a 4 ML WS$_{2}$ film with an AbA-CaC-AbA-BcB stacking pattern (atomic planes listed from the bottom, A/B/C for anions and a/b/c for cations) was studied in rev-vdW-DF2 (remark: not checked against measurements), where its lattice constant (fixed at the monolayer value) equals 3.170 angstrom, its interlayer adhesion energy per interface equals 22.50 meV/Å^2, its electrostatic potential step Δφ across the slab (vacuum above minus below) equals -61.2 mV and its 2D sheet polarization normal to the plane (positive toward the top) equals -0.542 pC/m. Within LDA, a 5-layer stack of MoS2 in AbA BcB CbC AcA CaC stacking (sites lettered from the bottom, anions in capitals) (remark: not checked against measurements) is found to have a lattice constant (fixed at the monolayer value) of 3.120 angstrom, an electrostatic potential step Δφ across the slab (vacuum above minus below) of -0.9 mV and a 2D sheet polarization normal to the plane (positive toward the top) of -0.008 pC/m. Within optB86b-vdW, parallel-stacked bilayer MoSe$_{2}$ along the AbA BcB → AbA CaC sliding path (-4% equibiaxial strain, bottom-up stacking notation, uppercase anions) (remark: not checked against measurements) is found to have a lattice parameter fixed to that of the isolated monolayer at the same strain of 3.159 angstrom, a change in the potential step ΔV = V(vacuum above) − V(vacuum below) of 71.8 mV, a switchable out-of-plane polarization P_2D (half the absolute change in dipole per area) of 0.318 pC/m, a 2D elastic stiffness constant C$_{11}$ of the monolayer of 158.5 N/m and a 2D elastic stiffness constant C$_{12}$ of the monolayer of 31.7 N/m. Within LDA, a bilayer of WSSe (Se-W-S from the bottom) on MoSSe (S-Mo-Se from the bottom) sliding from AbA BcB to AbA CaC stacking (stacking sequence read from the bottom up, capital letters denote anions, lattice-matched by strain) (remark: not checked against measurements) is found to have a lattice parameter a of 3.186 angstrom, a change in the potential step ΔV = V(vacuum above) − V(vacuum below) of 99.2 mV, a switchable out-of-plane polarization P_2D (half the absolute change in dipole per area) of 0.439 pC/m, an energy barrier along the sliding pathway from the AbA CaC-stacked structure of 17.39 meV per unit cell, a sliding barrier per area (initial stacking AbA CaC) of 1.978 meV/Å^2 and a sliding barrier (out of AbA BcB stacking) of 16.13 meV per unit cell. Within optB86b-vdW, a 5-layer stack of BN in Ab Bc Cb Bc Ca stacking (atomic planes listed from the bottom, A/B/C for anions and a/b/c for cations) (remark: not checked against measurements) is found to have a lattice constant (fixed at the monolayer value) of 2.510 angstrom, an interlayer adhesion energy per interface of 25.45 meV/Å^2, an electrostatic potential step Δφ across the slab (vacuum above minus below) of 286.5 mV and a 2D sheet polarization normal to the plane (positive toward the top) of 2.537 pC/m. Within r2SCAN+rVV10, bilayer α-In$_{2}$Se$_{3}$ with oppositely polarized layers (tetrahedral sides inward) sliding from AcBbA BcCaB into AcBbA CaAbC registry (0.5 GPa out-of-plane compression, bottom-to-top site notation, anions capitalized) (remark: not checked against measurements; a layer's own planes slip at some shifts, so it may keep its form only by symmetry) is found to have a lattice constant (fixed at the monolayer value) of 4.028 angstrom, a change in the potential step ΔV = V(vacuum above) − V(vacuum below) of 2.4 mV, a switchable out-of-plane polarization P_2D (half the absolute change in dipole per area) of 0.011 pC/m and a maximum interlayer shear stress of 398 MPa. a three-layer MoSe$_{2}$/WSe$_{2}$/MoSe$_{2}$ vdW heterostack with stacking order AbA-BcB-AbA (stacking sequence read from the bottom up, capital letters denote anions, lattice-matched by strain) was studied in optB86b-vdW (remark: not checked against measurements), where its lattice parameter a equals 3.293 angstrom, its interlayer adhesion energy per interface equals 24.74 meV/Å^2, its electrostatic potential step Δφ across the slab (vacuum above minus below) equals 0.0 mV and its 2D sheet polarization normal to the plane (positive toward the top) equals 0.000 pC/m. a 5-layer stack of WSe2 in AbA CaC AbA BaB AcA stacking (atomic planes listed from the bottom, A/B/C for anions and a/b/c for cations) was studied in LDA (remark: not checked against measurements), where its lattice constant (fixed at the monolayer value) equals 3.252 angstrom, its electrostatic potential step Δφ across the slab (vacuum above minus below) equals -65.4 mV and its 2D sheet polarization normal to the plane (positive toward the top) equals -0.579 pC/m. 2L-SnSe$_{2}$ (antiparallel, AbC AcB → AbC BaC sliding) (2 GPa out-of-plane compression, bottom-to-top site notation, anions capitalized) was studied in r2SCAN+rVV10 (remark: not checked against measurements), where its lattice constant (fixed at the monolayer value) equals 3.816 angstrom, its change in the potential step ΔV = V(vacuum above) − V(vacuum below) equals -67.5 mV, its switchable out-of-plane polarization P_2D (half the absolute change in dipole per area) equals 0.299 pC/m, its interlayer sliding barrier equals 41.09 meV per unit cell, its interlayer slip barrier per unit interface area equals 3.258 meV/Å^2 and its maximum interlayer shear stress equals 733 MPa. an antiparallel bilayer of MgCl2 on H-MoTe2 sliding from AbA BaC to AbA CbA stacking (sites lettered from the bottom, anions in capitals, strained to a common lattice) was studied in rev-vdW-DF2 (remark: not checked against measurements), where its lattice parameter a equals 3.558 angstrom, its change in the potential step ΔV = V(vacuum above) − V(vacuum below) equals 21.9 mV and its switchable out-of-plane polarization P_2D (half the absolute change in dipole per area) equals 0.097 pC/m. an α-In2Se3-type monolayer of Ga2Se3 (at -2% biaxial strain, relaxed from a polar start, fourfold metal below and sixfold above) was studied in r2SCAN+rVV10 (remark: not checked against measurements), where its lattice parameter a equals 3.701 angstrom, its thickness measured from the bottom atomic plane to the top atomic plane equals 6.36 angstrom, its height of the middle anion above the metals' mean equals 0.353 Å, its 2D sheet polarization normal to the plane (positive toward the top) equals -11.83 pC/m, its out-of-plane electrostatic potential difference Δφ, vacuum above minus below equals -1.336 V and its mean in-plane 2D stress (positive if tensile) equals -3.07 N/m. a 3-layer stack of GaSe in AbbA BccB CbbC stacking (atomic planes listed from the bottom, A/B/C for anions and a/b/c for cations) was studied in rev-vdW-DF2 (remark: not checked against measurements), where its lattice constant (fixed at the monolayer value) equals 3.783 angstrom, its interlayer adhesion energy per interface equals 15.55 meV/Å^2, its electrostatic potential step Δφ across the slab (vacuum above minus below) equals -24.7 mV and its 2D sheet polarization normal to the plane (positive toward the top) equals -0.219 pC/m.